DFT results

According to HSE06 hybrid DFT, CaNi<sub>2</sub>RuO<sub>6</sub> in R3 has a computed energy band gap of 1.82 eV.
According to r2SCAN meta-GGA, Y<sub>3</sub>P<sub>2</sub>Se in P-3m1 has a shear modulus G of 60.0 GPa, a Young's modulus of elasticity of 146 GPa, a Poisson's ratio σ of 0.22, a D<sub>calc</sub> of 4.84 g/cm³, a bulk modulus under hydrostatic loading of 86.8 GPa and a Ranganathan–Ostoja-Starzewski anisotropy index of 0.45.
According to r2SCAN meta-GGA, LiBa<sub>2</sub>B<sub>5</sub>O<sub>10</sub> in P2<sub>1</sub>/m has an abs(C<sub>Q</sub>) for Ba of 44.5 MHz and a frequency of the uppermost Ba NQR line of 25.0 MHz.
At the r2SCAN meta-GGA level, Fe(IO<sub>3</sub>)<sub>3</sub> in P6<sub>3</sub> shows an average Bader volume of Fe of 7.6 Å^3, an average Bader volume of I of 16.7 Å^3 and an average Bader volume of O of 15.3 Å^3.
According to r²SCAN+rVV10, La<sub>2</sub>In<sub>5</sub>Bi<sub>5</sub> in C2/m has a Re(ε) at 633 nm of -7.8 and an Im(ε) at 633 nm of 26.
According to r²SCAN+U, MgMoF<sub>6</sub> in R-3 has a spontaneous magnetization of 0.22 T.
At the r²SCAN+rVV10 level, RbLiPuTe<sub>3</sub> in Cmcm shows an effective mass of electrons of 3.80 mₑ.
At the r2SCAN meta-GGA level, ordered BaSn<sub>0.5</sub>Ge<sub>1.5</sub> in Fmmm shows an unscreened Drude plasma frequency ħω_p of 3.80 eV, a minimum unscreened ħω_p over polarizations of 2.66 eV, a lowest bulk plasmon energy of 11.02 eV, an α<sub>s</sub> (opaque sample) of 51 %, a T<sub>vis</sub> of a 10 nm film of 41 % and a bandwidth of hyperbolic dispersion of 0.00 eV.